First-principles data

| crystal | case | method | remark | result |
|---|---|---|---|---|
| Al2O3/Al0.25Ga0.75N(0001) | N dangling bond (backed by three Ga) (charge 0; spin moment 1 μB; 1.2 Å into the Al0.25Ga0.75N from the interface at the N face (000-1) of Al0.25Ga0.75N; nearest its centre are N at 0.0 Å, Ga at 1.9 Å and Ga at 1.9 Å) in a stack | PBEsol on HSE06 geometries | atoms' shifts narrowly missed their lab check; one small model of the interface; the glass has partly ordered | change in initial-state N 1s binding energy caused by the defect at one atom 0.0 Å from its centre 0.32 eV; change in Ga 2p binding energy on introducing the defect (initial-state model, 2-atom average at 1.9 Å from the defect centre) -0.04 eV; change in initial-state Ga 2p binding energy caused by the defect at one atom 2.0 Å from its centre -0.03 eV; change in initial-state Ga 2p binding energy caused by the defect at one atom 2.9 Å from its centre 0.01 eV; change in N 1s binding energy on introducing the defect (initial-state model, 3-atom average at 3.0 Å from the defect centre) 0.06 eV; change in N 1s binding energy on introducing the defect (initial-state model, 5-atom average at 3.2 Å from the defect centre) -0.01 eV |
| Si3N4/Al0.25Ga0.75N stack with interfaces on the polar Al0.25Ga0.75N faces | N dangling bond (backed by two Si and one Al) with Se in place of the N (charge +1; spin moment 1 μB; 1.4 Å into the amorphous Si3N4 from the interface at the metal face (0001) of Al0.25Ga0.75N; nearest its centre are Se at 0.0 Å, Si at 2.3 Å and Si at 2.3 Å) in a stack | PBEsol on HSE06 geometries | atoms' shifts narrowly missed their lab check; one small model of the interface; its carriers may lie in a trap of the stack's own | defect-induced ΔEB(N 1s) (initial state, one atom 3.4 Å from the defect center, 2nd highest of 3 distinct values there) 0.34 eV; defect-induced N 1s core-level binding energy shift (initial-state approximation, single atom at 3.4 Å from the defect centre, highest-valued of 3 groups there) 0.49 eV; change in initial-state N 1s binding energy caused by the defect at one atom 3.5 Å from its centre 0.26 eV |